[r2SCAN] orthorhombic TiIrP (#62), without spin polarization: shear modulus G = 110 GPa, E = 287 GPa